First-principles data

When Ca2MnNb2O8 (space group No. 15) is calculated with r²SCAN+U, the electron mass (at 10° from c) is 4.0 m_e and the electron mass (at 10° from the normal to the bc plane) is 14 m_e.
When C11H11N3O2 (space group No. 9) is calculated with r²SCAN+rVV10, the electron mass (along b) is 4.0 m_e and the electron mass (along c) is 5.0 m_e.